First-principles data

Q: What does LDA give for MoAg (P-6m2)?
A: The ρ_calc is 10.91 g/cc, the ⟨dNN⟩ is 2.720 Å, the a is 2.720 Å, the unit-cell parameter c is 4.840 Å and the average nearest-neighbor distance at the 12-coordinate Ag site is 2.802 Å.